At the r²SCAN+rVV10 and r²SCAN level, cadmium hydroxide chloride in No. 186 shows a stiffness coefficient c11 of 99.8 GPa, a stiffness coefficient c12 of 53.1 GPa, a stiffness coefficient c13 of 34.5 GPa, a stiffness coefficient c33 of 52.0 GPa and a stiffness coefficient c44 of 15.0 GPa.
According to r²SCAN+U and HSE06, NiCr2GeO6 in No. 146 has a stiffness coefficient c15 of 7.6 GPa.
According to r2SCAN meta-GGA, ordered BeTe0.5Se0.5 in No. 115 has a stiffness coefficient c11 of 140 GPa, a stiffness coefficient c12 of 19.5 GPa, a stiffness coefficient c13 of 44.0 GPa, a stiffness coefficient c33 of 115 GPa, a stiffness coefficient c44 of 59.4 GPa and a stiffness coefficient c66 of 35.8 GPa.
According to r2SCAN meta-GGA, Zn2GaTaN4 in No. 31 has a stiffness coefficient c44 of 65.2 GPa, a stiffness coefficient c55 of 67.9 GPa and a stiffness coefficient c66 of 69.0 GPa.
According to r2SCAN meta-GGA, Cu2SiSe3 in No. 9 has a stiffness coefficient c46 of -10.1 GPa.
At the r2SCAN meta-GGA level, YBi2ScO6 in R3 shows a stiffness coefficient c11 of 141 GPa, a stiffness coefficient c12 of 76.3 GPa, a stiffness coefficient c13 of 23.2 GPa, a stiffness coefficient c33 of 92.9 GPa, a stiffness coefficient c44 of 29.9 GPa and a stiffness coefficient c14 of 14.4 GPa.
At the r²SCAN+rVV10 and r²SCAN level, CuMgInTe3 in No. 8 shows a stiffness coefficient c46 of -4.5 GPa.
At the r²SCAN and HSE06 level, NaCuPO4 in No. 19 shows a stiffness coefficient c11 of 131 GPa, a stiffness coefficient c12 of 27.2 GPa, a stiffness coefficient c13 of 41.3 GPa, a stiffness coefficient c22 of 51.9 GPa, a stiffness coefficient c23 of 24.0 GPa and a stiffness coefficient c33 of 146 GPa.
According to r2SCAN meta-GGA, Zn3GaAlSe6 in No. 146 has a stiffness coefficient c15 of -0.1 GPa.
At the r2SCAN meta-GGA level, MgZn2CrN4 in No. 31 shows a stiffness coefficient c44 of 57.5 GPa, a stiffness coefficient c55 of 64.6 GPa and a stiffness coefficient c66 of 65.8 GPa.
According to r2SCAN meta-GGA, mercury(II) sulfate in No. 31 has a stiffness coefficient c11 of 165 GPa, a stiffness coefficient c12 of 60.8 GPa, a stiffness coefficient c13 of 69.3 GPa, a stiffness coefficient c22 of 85.9 GPa, a stiffness coefficient c23 of 41.8 GPa and a stiffness coefficient c33 of 93.4 GPa.
According to r²SCAN+rVV10 and r²SCAN, Na3Ca3AlSb4 in P63mc has a stiffness coefficient c11 of 62.2 GPa, a stiffness coefficient c12 of 23.4 GPa, a stiffness coefficient c13 of 18.9 GPa, a stiffness coefficient c33 of 56.1 GPa and a stiffness coefficient c44 of 15.9 GPa.
According to r2SCAN meta-GGA, AgAl5S8 in F-43m has a stiffness coefficient c11 of 118 GPa, a stiffness coefficient c12 of 78.9 GPa and a stiffness coefficient c44 of 55.5 GPa.
According to r²SCAN+rVV10 and r²SCAN, Cd2GeSiAs4 in I-4 has a stiffness coefficient c11 of 101 GPa, a stiffness coefficient c12 of 50.8 GPa, a stiffness coefficient c13 of 54.7 GPa, a stiffness coefficient c33 of 86.5 GPa, a stiffness coefficient c44 of 44.5 GPa and a stiffness coefficient c66 of 41.5 GPa.
According to r2SCAN meta-GGA, BiScS3 in R3c has a stiffness coefficient c11 of 101 GPa, a stiffness coefficient c12 of 54.4 GPa, a stiffness coefficient c13 of 44.6 GPa, a stiffness coefficient c33 of 84.2 GPa, a stiffness coefficient c44 of 31.7 GPa and a stiffness coefficient c14 of -1.4 GPa.
At the r2SCAN meta-GGA level, Ca3In2O6 in Pmc21 shows a stiffness coefficient c11 of 280 GPa, a stiffness coefficient c12 of 76.3 GPa, a stiffness coefficient c13 of 77.5 GPa, a stiffness coefficient c22 of 226 GPa, a stiffness coefficient c23 of 81.2 GPa and a stiffness coefficient c33 of 171 GPa.